| crystal | space group | method | result |
|---|---|---|---|
| WCoCu4 | F-43m | WC | DOS near EF (about ±0.2 eV) 0.523 states/eV per atom; electron spin polarization in an energy window around EF -1.45 %; highest spin moment of any atom 1.001 Bohr magnetons |
| Ta2Nb3Te4 | Cm | DFT-PBEsol | DOS near EF (about ±0.2 eV) 0.582 states/eV per atom |
| NiPd2CuSn4 | C2/m | DFT-PBEsol | DOS near EF (about ±0.2 eV) 0.461 states/eV per atom; G_Hill 37.04 GPa; Young's modulus (Voigt–Reuss–Hill average) 100.4 GPa; Voigt-Reuss-Hill Poisson ratio ν_VRH 0.355; polycrystalline longitudinal elastic wave velocity vl 4.276 km/s; transverse sound velocity vt of the polycrystalline aggregate 2.024 km/s |
| Au2CuSn4 | C2/m | DFT-r2SCAN | DOS near EF (about ±0.2 eV) 0.321 states/eV per atom |